{"formula": "single Ti atom on suspended pristine single-layer 1H-MoS2, 6% biaxial tension applied", "case": "TS for passing through the sheet", "xc": "r²SCAN+rVV10", "remark": "the highest hop lies on one face, not in the crossing", "distance from the sheet's mid-plane [Å]": 2.60, "Hirshfeld moment of Ti [μB]": 1.48, "shortest Ti-Mo distance [Å]": 2.70}
{"formula": "Ca single atom on free-standing 1H-phase MoS2 monolayer with one Nb dopant occupying one Mo site", "case": "TS for passing through the sheet", "xc": "r²SCAN+rVV10", "distance from the sheet's mid-plane [Å]": 0.00, "Bader charge of Ca [e]": 1.20, "Hirshfeld moment of Ca [μB]": 0.05, "net spin moment [μB]": 1, "shortest Ca-Mo distance [Å]": 2.31, "shortest Ca-S distance [Å]": 2.45}
{"formula": "one Br atom on free-standing pristine monolayer 1H-WS2", "case": "where it lands", "xc": "r²SCAN+rVV10", "distance from the sheet's mid-plane [Å]": 4.16, "Bader charge of Br [e]": -0.25, "magnetic moment in the PAW sphere of Br [μB]": 0.43, "shortest distance from the guest Br to the sheet's S [Å]": 2.65, "largest displacement of an atom of the sheet [Å]": 0.04, "net spin moment [μB]": 1}
{"formula": "single Nb atom on free-standing graphene with a divacancy, 4 rim atoms replaced by N and O in turn", "case": "at its landing site", "xc": "r²SCAN+rVV10", "remark": "this method missed its lab check", "distance from the sheet's mid-plane [Å]": 0.97}